DFT results

formula	symmetry	system	method	remark	result
Re	P63/mmc, #194	-	PBEsol + non-self-consistent spin-orbit coupling on rescaled r2SCAN geometries	not checked against measurements	bulk ballistic conductance per area at 300 K (along [0001]) 0.994 ×10¹⁵ S/m²
gaseous RuCl2I2	-	-	PW6B95-D3(BJ)//ωB97X-D3(BJ)	a ground state's spin is unsure	energy of the triplet relative to the singlet 10.3 kJ/mol; energy of the quintet relative to the singlet 25.2 kJ/mol
GeO2/Ge(001) interface	-	Ge atom (bonded to 1 O at 1.79 Å and 3 Ge at 2.47 to 2.51 Å; 1.5 Å from the defect's centre; 0.9 Å into the amorphous GeO2 from the interface) at an O vacancy (charge 0; 1.5 Å into the amorphous GeO2 from the interface) in a stack	r2SCAN ΔSCF on HSE06 geometries	atoms' shifts narrowly missed their lab check; one small model of the interface	core-level Ge 2p binding-energy shift (relative to the same atom without the defect) -0.16 eV
bare Pt(111)	-	ordered monolayer of the carboxylic acid C7H6O2 (R-COOH → RCOO* + ½ H2, R = phenyl), 4.28 molecules per nm², 2 per cell	r2SCAN+rVV10 on rev-vdW-DF2 geometries	not checked against measurements	reaction energy per molecule (from the uncoated surface and the gas, negative if favourable) -0.78 eV; work function of the uncoated surface 5.84 eV
bare Ni(111)	-	N atom (in H3N2; bonded to 2 H and N, and to Ni of the surface) of the adsorbed product of the step N2H4 → NHNH2* + H* (N2H4 dissociates at a bond to H), coverage 1.20 per nm²	r2SCAN ΔSCF on r2SCAN+rVV10 geometries	not checked against measurements; the product may have lower forms	core-level N 1s binding-energy shift (relative to N bonded to 2 H and N in gaseous N2H4, after adding the adsorbate-free surface's work function) -0.67 eV; initial-state part of the N 1s shift (relative to N bonded to 2 H and N in gaseous N2H4, after adding the adsorbate-free surface's work function) 2.89 eV; final-state (screening) part of the N 1s shift (relative to N bonded to 2 H and N in gaseous N2H4, after adding the adsorbate-free surface's work function) -3.56 eV
baddeleyite-type HfO2	-	hydrogen-oxygen pair (H_i–O_i), net spin 1 μB at charge +2 and 0 μB at charge +1, in a metastable form at charge +1	r²SCAN	the pair isn't bound at some charges; one charge is only metastable	mass-weighted displacement ΔQ between the charge states (+2/+1) 6.40 amu^½ Å; largest displacement of an atom between the charge states (+2/+1) 0.86 Å
an extra Ag atom in amorphous Ta2O5	-	charge +1, mean over cells' lowest sites	r²SCAN	a learned potential made the glass	Bader charge of Ag 0.74 e; net spin moment 0.0 μB
OH-terminated α-cristobalite SiO2(101) with 4.9 single Si-OH groups per nm²	-	band of the Si-O stretch of OH bonded to Si (mixed with the bend of OH bonded to Si; motion of the slab's own bonds; the lower in wavenumber of 2 such; 2 modes per cell) at the reacting site after the step Hf-O-H* + HfCl4 → Hf-O-HfCl3* + HCl (earlier: HfCl4 binds at O-H and loses Cl as HCl, then H2O replaces the grafted group's Cl with OH, releasing HCl (three times)), 1.6 nm² cell	rev-vdW-DF2	such values missed their lab check in r2SCAN+rVV10; the product may have lower forms	harmonic wavenumber (intensity-weighted mean) 881 cm-1
reaction Mo(CH2CHCH2)Cp(CO)2* → Mo(cyclo[CCHCHCHCH])(CH2CHCH2)(CO)2* + H* on Mo(321) precovered with 1.8 (Cp) per nm²	-	1.67 nm² cell	RPBE//rev-vdW-DF2	-	energy of the transition state relative to the gas-phase reactant -0.12 eV
Ta3N5	Cmcm, #63	substitutional palladium on the tantalum site, on the 4c site with 6 N neighbours at a mean 2.08 Å	r²SCAN	-	Bader charge of the Pd atom (defect charge +3) 0.77 e; Bader charge of the Pd atom (defect charge -1) 1.17 e; Bader charge of the Pd atom (defect charge -2) 1.04 e; Bader charge of the Pd atom (defect charge -3) 0.83 e; Bader charge of the Pd atom (defect charge -5) 0.19 e
alpha-Al2O3	R-3c, #167	platinum in an interstitial position, net spin 1 μB at charge +3 and 0 μB at charge +2	DD-r2SCAN	the same atoms are lower as another defect; a lower electronic state was found; such values missed their lab check	emission width at 0 K (electron capture at charge +3) 0.81 eV; emission width at 0 K (hole capture at charge +2) 0.74 eV
aqueous conversion of [Ru(CH2N5)(CH3N5)(OH)2(H2O)2] (octahedral, doublet, ligand bound by 2 ring N, protonated at ring N) to [Ru(CH2N5)2(OH)(H2O)3] (octahedral, doublet, ligand bound by 2 ring N)	-	balanced by liquid water; ligand, in any protonation state: 5-aminotetrazolate	ωB97M-V/SMD//B3LYP-D4 with no outer waters	not checked against measurements	standard Gibbs energy change at 25 °C -1.7 kJ/mol